Calculated properties

| crystal | space group | system | method | volume change [%] |
|---|---|---|---|---|
| magnesium cadmium zinc selenide MgCdZnSe<sub>3</sub> | P6<sub>3</sub>mc | at a pressure of 1.5 GPa | HSE06 | -2.659 |
| Ir3Co4Rh | P4mm | at 6 GPa | r²SCAN | -2.127 |